First-principles data

compound	system	method	⁶⁹Ga quadrupole coupling constant [MHz]	spin-up minus spin-down electron count in the atom's Voronoi cell [electrons]
α-GaN	N_i-B_Ga complex, charge +2, spin 1/2, about Cs symmetry, nucleus: Ga with 4 N at 1.91 to 1.94 Å, 4.05 Å from the atom with the most spin	DD-PBE0 on HSE06 geometries	13.5	0.003